Computed values

| compound | functional | remark | E_segr vs the solute in its ground-state site in bulk Mo (<0 = bound) [eV] |
|---|---|---|---|
| Cl diffusion along the Σ19 (116)[1-10] symmetric tilt grain boundary in bcc Mo | r²SCAN | this method missed its lab check | -3.20 |